Calculated properties

crystal & symmetry & theory & formation energy [eV/atom] \\
\hline
CsNaSnSe$_3$ & Cmcm & r2SCAN+rVV10 & -1.00 \\